| Formula | Symmetry | Method | Remark | Alloy formation energy referenced to the R-3m phases of antimony and germanium [meV atom⁻¹] |
|---|---|---|---|---|
| Ge$_{5}$Sb$_{3}$ | Pm-3m | MACE-MPA-0 (machine-learned potential) | doubtful: the cell and its end members may not have kept one structure | 35.12 |